Simulation summary

amorphous Al2O3 surface with an OH density of 7.2 nm⁻², reaction [C2H3O2]* + Ru(tmm)(CO)3 → [C2H3O2]Ru(tmm)(CO)2* + CO (Ru(tmm)(CO)3 = tricarbonyl(trimethylenemethane)ruthenium) at a full inhibitor layer of acetic acid (bound by AcOH + OH* → C2H3O2* + H2O; 5.4 per nm²), less one molecule per cell,, 1.11 nm² cell by r2SCAN+rVV10 (remark: an unconfirmed saddle; one patch of a glass that a learned potential made; the reference layer relaxed to a lower form; the slab has a lower form) -> reacting Ru-O distance at the transition state 2.67 Å, reacting Ru-C distance at the transition state 2.75 Å